Crystal; Symmetry; Theory; Bulk modulus [GPa]
CGaRu3; Pm-3m; DFT (r2SCAN); 269